First-principles data

optB88-vdW run on HfTiSi2 (space group Pmn21), (100) surface, 5.5 Å film (remark: doubtful: it includes the strain energy of another functional's geometry) finished: specific surface energy = 1.97 J m⁻²
r2SCAN run on rock-salt InN, (001) face, 14.0 Å thick film finished: specific surface energy = 0.99 J m⁻²
PBEsol run on ramsdellite MnO2 (space group #62), (001) face, 7.0 Å thick film (remark: not the ground state) finished: specific surface energy = 0.72 J m⁻²
SevenNet-l3i5 (machine-learned potential) run on ZrTiO4 (space group I-4m2), (100) surface, 7.8 Å film finished: specific surface energy = 0.59 J m⁻²
PET-MAD-S 1.6 (machine-learned potential) run on δ-AuSn (space group P63/mmc), (10-10) surface, 7.5 Å film finished: specific surface energy = 0.67 J m⁻²
AM05 run on ZrTiSi2 (space group Pmn21), (100) surface, 7.5 Å film (remark: doubtful: it includes the strain energy of another functional's geometry) finished: specific surface energy = 2.04 J m⁻²
PBEsol run on tetragonal Li4NH (space group #88), (001) face, 9.8 Å thick film finished: specific surface energy = 0.88 J m⁻²
PBEsol run on monoclinic ZrTa2C3 (space group #11), (100) face, 5.5 Å thick film finished: specific surface energy = 3.52 J m⁻²
rigid-ion Morse (force field) run on tetragonal Li2CaGeO4 (space group #121), (100) face, 7.7 Å thick film finished: specific surface energy = 1.18 J m⁻²
AM05 run on trigonal AuCuIn2 (space group #164), (10-10) face, 3.6 Å thick film (remark: doubtful: it includes the strain energy of another functional's geometry) finished: specific surface energy = 0.92 J m⁻²
LDA run on orthorhombic Ni2GeSi (space group #31), (010) face, 16.0 Å thick film (remark: doubtful: it includes the strain energy of another functional's geometry) finished: specific surface energy = 2.13 J m⁻²
PET-MAD-S 1.6 (machine-learned potential) run on tetragonal LaZnSbO (space group #129), (100) face, 6.4 Å thick film finished: specific surface energy = 0.81 J m⁻²